DFT results

compound & symmetry & system & theory & calculated E_gap [eV] \\
\hline
tetragonal ScZrRuAg & P4mm, tetragonal & (110) slab, 6.7 Å film & HSEsol+SOC & 0.0 \\
monoclinic ZnAlSbTe & Cm, monoclinic & - & SCAN+rVV10 & 1.4 \\
OsTlO3 & R-3 & - & HSE12s+SOC & 0.2 \\
tetragonal ZrInTe & I4/mmm, tetragonal & (100) slab, 6.0 Å film & HSE12s & 0.0 \\